compound	space group	functional	bulk modulus B0 [GPa]
IrPt6CuSi4	P-43m	r2SCAN	220